Simulation summary

CoNiO3 (R3c) by DFT-HSE06 => total magnetic moment per atom 0.2 μ_B/atom
LiAgTaNbO$_6$ (R3, No. 146) by DFT-PBE (remark: doubtful) => direction-averaged hole mass m$_h$ (harmonic mean) 1.917 m_0
In$_2$O$_3$ (R3m, No. 160), Ce$_{\mathrm{In}}$ (5-fold site), 1 in every 14 substituted by DFT-r2SCAN (remark: doubtful) => substitution energy -3.8 eV
Al4P3Sb (R3m), S substituting for P (site 1 of 3), 1 in 12 by DFT-PBEsol => a-axis length 3.991 Å, length of lattice vector c 38.87 Å, avg. dopant–NN distance (4 neighbors) 2.461 Å, change in average atomic volume -0.321 %
Co$_3$Ge$_2$ (P-6m2, No. 187), (11-20) slab, slab thickness = 5.8 Å by DFT-PBEsol => surface formation energy 1.7 J/m2
WTi$_3$C$_4$ (R-3m, No. 166), (11-20) slab, slab thickness = 7.7 Å by r²SCAN+SOC => E$_{vac}$ − E$_F$ 4.0 eV
SnSi$_{11}$ (P-4m2, No. 115), Ga$_{\mathrm{Sn}}$, 1 in every 4 substituted by DFT-r2SCAN => a-axis length 3.885 Å, length of lattice vector c 16.66 Å, avg. dopant–NN distance (4 neighbors) 2.413 Å, change in average atomic volume -0.977 %
Cd2Mg3Zn5Te10 (Pm) by DFT-PBEsol => E$_{form}$ -0.5 eV atom⁻¹
AlSe (C2/m, No. 12) by DFT (LDA) => direction-averaged hole mass m$_h$ (harmonic mean) 0.436 m_0
Hf$_2$ZrTiO$_8$ (P-42m, No. 111) by DFT-PBEsol => mass density 8.151 g/cm³, average nearest-neighbor distance 1.989 Å, a-axis length 5.024 Å, length of lattice vector c 5.037 Å, average bond length from Zr to its 8 closest atoms 2.202 Å, average bond length from Ti to its 8 closest atoms 2.201 Å
Fe$_3$Co$_3$O$_8$ (R-3m, No. 166), vanadium-for-Fe substitution (6-fold site), 1 in every 6 substituted by DFT-PBEsol (remark: doubtful) => a-axis length 5.726 Å, length of lattice vector c 13.89 Å, avg. dopant–NN distance (6 neighbors) 1.955 Å, change in average atomic volume 1.116 %
NbWO$_4$ (Cmmm, No. 65), (100) slab, slab thickness = 3.5 Å by DFT (LDA) => average nearest-neighbor distance 1.937 Å, film thickness (nucleus to nucleus) 2.632 Å, minimum interatomic distance 1.904 Å
MnCo2Ge (Fm-3m) by DFT-PBEsol => atomic volume 11 A^3/atom
Hg$_2$ZnTe$_3$ (Imm2, No. 44), (010) slab, slab thickness = 20.6 Å by DFT-PBE => surface formation energy 0.1 J/m2
Mo$_3$Co$_2$Si$_3$ (Cmcm, No. 63) by SevenNet-l3i5 (machine-learned potential) => Voigt–Reuss–Hill shear modulus 62.09 GPa, modulus of elasticity (Hill average) 170.2 GPa, highest Γ-point phonon frequency of the simulation cell 501.2 cm⁻¹
CoAl$_6$ (I4/mmm, No. 139), (100) slab, slab thickness = 4.2 Å by DFT-PBEsol => mean density of states in a window of roughly ±0.2 eV centred on E$_F$ 0.706 states/eV per atom
B20 CrSi by PBE+rVV10L (remark: doubtful: it includes the strain energy of another functional's geometry) => E$_{form}$ -0.3 eV atom⁻¹; vs experiment: formation enthalpy = -15 kcal/mol (298 K)
CrF$_3$ (R-3c, No. 167), Co$_{\mathrm{Cr}}$, 1 in every 8 substituted by PBE0 => calculated energy gap between occupied and unoccupied states 2.543 eV, net μ$_{spin}$ per cell 25 μB, largest single-site spin moment (m$_{max}$) 3.348 μB
Au$_5$CuSn$_6$ (P-3m1, No. 164), (10-10) slab, slab thickness = 3.7 Å by DFT-PBEsol => E$_{vac}$ − E$_F$ 4.4 eV
Ga$_3$Te$_2$Se (Cm, No. 8), sheet, 1 ML by HSE06@PBE (remark: doubtful) => electron affinity χ 3.5 eV
NbMoSe$_4$ (Pmma, No. 51), sheet, 4 monolayers by r²SCAN+D3(BJ)-ATM => mean density of states in a window of roughly ±0.2 eV centred on E$_F$ 0.544 states/eV per atom
HfTi$_2$ (C2/m, No. 12), (100) slab, slab thickness = 9.7 Å by DFT-r2SCAN => mean density of states in a window of roughly ±0.2 eV centred on E$_F$ 1.319 states/eV per atom
GeSi$_2$C$_2$Sn (Cm, No. 8), (010) slab, slab thickness = 6.9 Å by DFT-r2SCAN => surface formation energy 1.3 J/m2
Rb$_2$S, (111) film, thickness of about 9 Å, with substitution of the outermost Rb by Na by HSE06@PBE => E$_{vac}$ − E$_{VBM}$ 4.9 eV
TaSi5C6 (P3m1), P substituting for C (site 1 of 6), 4.17% P by DFT-PBEsol (remark: doubtful: the average over energy may be far from the value at the Fermi level itself, and can even change the other way) => mean density of states in a window of roughly ±0.4 eV centred on E$_F$ 0.174 states/eV per atom
rutile IrO$_2$, Al$_{\mathrm{Ir}}$, 1 in every 8 substituted by DFT (LDA) => mean density of states in a window of roughly ±0.4 eV centred on E$_F$ 0.447 states/eV per atom
CaCuP (P6$_3$/mmc, No. 194), Ge$_{\mathrm{P}}$, 1 in every 8 substituted by DFT-r2SCAN => substitution energy 1.5 eV
Sr$_2$VReO$_6$ (Fm-3m, No. 225), N$_{\mathrm{O}}$, doped with 16.7% nitrogen by DFT-PBEsol => mean density of states in a window of roughly ±0.4 eV centred on E$_F$ 0.344 states/eV per atom
ScTaC$_2$ (R-3m, No. 166), B$_{\mathrm{i}}^{×}$, cell size N$_{atoms}$ = 28 by DFT-PBE => maximum host-atom displacement 0.418 Å
2H-ZnS, (10-10) slab, slab thickness = 13.1 Å by HSE06@PBE => calculated band gap 3.4 eV; vs experiment: bulk ZnS (2H, P63mc): band gap = 3.91 eV (2 K, gap at Gamma)
CuPt-ordered Ga2AsSb (R3m), (11-20) surface, 10.4 Å film by DFT-PBEsol => calculated band gap 0.4 eV; vs experiment: bulk GaAs0.5Sb0.5 (alloy, F-43m): band gap = 0.81 eV
Hf$_3$W$_3$C$_5$ (Cm, No. 8), W$_{\mathrm{Hf}}^{×}$ (site 2 of 2), cell size N$_{atoms}$ = 33 by DFT-r2SCAN => average outward breathing displacement of the defect's nearest neighbours -0.031 Å, maximum host-atom displacement 0.081 Å